Crystal & Symmetry & Case & Method & Remark & Result \\
\hline
Cs2MgSn & Cmcm & - & HSE06 & - & computed E$_{gap}$ 0.72 eV \\
Al$_4$Co$_3$Ni$_2$Ru$_3$ & P2/m & palladium incorporated on the cobalt sublattice (PdCo) (8-fold site), 16.7% Pd doping & PBEsol+DMFT & - & largest long-lived d-shell local moment in the paramagnetic state 0.525 μ_B; largest instantaneous d-electron local moment 1.482 μ_B \\
Al$_4$As$_2$GaSb$_3$ & P1 & neutral antimony-site vacancy (VSb) (next to 4 Al), 40-atom supercell, elemental reference states & r2SCAN & - & defect formation enthalpy ΔH$_f$ 3.66 eV \\
MgCu2SiSe4 & Pmn21 & Au substituting for Si, 1 in 4 & r2SCAN & - & lattice parameter a 7.988 angstrom; lattice parameter b 6.780 angstrom; c 6.570 angstrom; mean dopant–neighbour distance over the 4 closest atoms 2.541 angstrom; relative change in volume per atom 1.209 % \\
Cu$_5$PdZn$_6$ (0 1 0) & Cmmm & film 5.7 angstroms in thickness & HSE06 & - & computed E$_{gap}$ 0.00 eV \\
Ga$_2$Ti$_5$Zn (1 0 0) & I4/mmm & film 7.9 angstroms in thickness & r2SCAN & - & surface energy γ 1.80 J/m2 \\
Mn2FeGaC & P2/m & N substituting for C, 1 in 6 & PET-OMat-S (machine-learned potential) & - & substitutional energy -0.74 eV \\
VPt6Pd & P4/mmm & neutral V vacancy, 32-atom cell & PBEsol & - & electronic density of states near the Fermi level (within about 0.4 eV) 1.097 states/eV per atom \\
Zr2Nb2BiSb & Cmcm & - & PET-OMat-S (machine-learned potential) & - & bulk modulus B$_0$ 114 GPa \\
Ba$_2$Bi$_2$Ge (0 1 0) & C2/m & film 9.2 angstroms in thickness & HSE06 & - & computed lowest direct band-gap energy E$_{dir}$ 0.433 eV \\
K$_2$Se$_3$Sn & P$\bar{1}$ & neutral potassium-site vacancy (VK) (6-fold site), 36-atom supercell, elemental reference states & PBEsol & - & defect formation enthalpy ΔH$_f$ 3.52 eV \\
Bi$_6$Ce$_2$LaSn$_3$ & C2/m & - & r2SCAN & - & computed E$_{gap}$ 0.00 eV \\
Pt2Cu & Pnma & (001) surface, 8.1 Å film & PET-OMAD-S (machine-learned potential) & - & surface energy γ 1.89 J/m2 \\
Ir$_3$NiSi$_2$ & P$\bar{4}$m2 & neutral iridium-site vacancy (VIr) (site 3 of 3), cell size N$_{atoms}$ = 24 & AM05 & - & electronic density of states near the Fermi level (within about 0.4 eV) 0.634 states/eV per atom \\
GeSi & P$\bar{4}$m2 & neutral germanium-site vacancy (VGe) (next to 2 Ge and 2 Si), cell size N$_{atoms}$ = 64 & r²SCANh & doubtful & total spin magnetic moment of the cell 2 μ_B \\
Mo$_3$Se$_4$TaTe$_4$ & Cm & neutral antisite tellurium on the molybdenum sublattice (TeMo) (site 3 of 3), cell size N$_{atoms}$ = 24 & r²SCAN+rVV10 & - & average nearest-neighbor outward relaxation at the defect site 0.256 angstrom; largest displacement of a host atom 0.489 angstrom \\
Cu$_2$O$_8$Ru$_3$ & C2/m & - & LDA & doubtful: it includes the strain energy of another functional's geometry & heat of formation -1.16 eV atom⁻¹ \\
PbPd$_2$Sc$_2$ & P4/mbm & - & HSE06 & - & electronic density of states near the Fermi level (within about 0.4 eV) 0.429 states/eV per atom \\
B20 cobalt monosilicide & P2$_1$3 & nickel incorporated on the silicon sublattice (NiSi), 1 in every 16 substituted & r2SCAN & doubtful: the moment doesn't fit the electron count, so bands are partly filled on this k-mesh & total spin magnetic moment of the cell 5.556 μ_B; largest local spin magnetic moment μ$_{spin}$ 0.743 μ_B \\
Hf$_3$S$_8$Zr & R$\bar{3}$m & 2D slab, 2 monolayers & r²SCAN+D3(BJ) & - & IP 6.70 eV \\
Fe$_4$MoTa & P$\bar{3}$m1 & - & PBEsol & doubtful & V/N 12.0 Å3/atom \\
AsCsCu & C2/m & - & vdW-DF-cx & - & electronic density of states near the Fermi level (within about 0.2 eV) 0.676 states/eV per atom \\
Fe$_3$GeSn (10$\bar{1}$1) & R$\bar{3}$m & film 12.7 angstroms in thickness & r2SCAN & - & net spin moment 1.50 μB per atom \\
Cs$_2$STe$_2$Zn$_2$ (1 1 0) & C2/m & film 4.1 angstroms in thickness & PBEsol & - & surface energy γ 0.19 J/m2 \\